OFR2 run on MnTiO₄ in I-4m2, No. 119 finished: magnetic moment per atom = 0.50 μB per atom
r2SCAN+rVV10 run on NiFe₄ in R-3m, No. 166 finished: magnetic moment per atom = 2.41 μB per atom [experimental value: Fe0.8Ni0.2 (alloy): saturation moment per atom = 2.22 μB]